Computed values

low-density amorphous structure of InGaZnO4 at 5.53 grams per cubic centimetre, In atom (bonded to 5 O at 2.06 to 2.32 Å), defect-free, quenched sample 5 by DFT (r2SCAN) (remark: such values missed their lab check, which had only other elements; a learned potential made the glass) -> C_Q(¹¹⁵In) 235 MHz, asymmetry parameter η of the electric field gradient tensor 0.88
OH-terminated amorphous SiO2 (4.1 OH nm⁻²), reaction [C2H3O2]* + Ta(NMe2)5 → NMe2* + [C2H3O2]Ta(NMe2)4 (Ta(NMe2)5 = pentakis(dimethylamido)tantalum) at a full inhibitor layer of acetic acid (bound by AcOH + OH* → C2H3O2* + H2O; 3.4 per nm²), less one molecule per cell,, 1.45 nm² cell, gas at 10 Pa by transition-state theory on optB88-vdW//r²SCAN+rVV10 (remark: not checked against measurements; an unconfirmed saddle; one patch of a glass that a learned potential made; the separated products may be too high; the slab has a lower form; with estimated vibrations) -> log10 of the site-normalised net rate (s⁻¹) at 150 °C, parallel reactions not considered -7.0, log10 of the site-normalised net rate (s⁻¹) at 250 °C, parallel reactions not considered -6.2, log10 of the site-normalised net rate (s⁻¹) at 350 °C, parallel reactions not considered -5.7